Calculated properties

compound	symmetry	theory	result
Chevrel-phase Mo6ThS8	-	DFT-r2SCAN	shear modulus μ 59 GPa; tensile modulus 150 GPa
VWSi4N8	Pmma	DFT-r2SCAN	shear modulus μ 78 GPa; tensile modulus 188 GPa
Ru4Zr3Er	Im-3m	Meep, on r²SCAN	wire-grid extinction ratio (ER) at λ = 365 nm 46.0 dB; optical transmission through the wire-grid polarizer (WGP) at 365 nm 61 %
GeWO4	P213	r²SCAN+U	bulk modulus K 13 GPa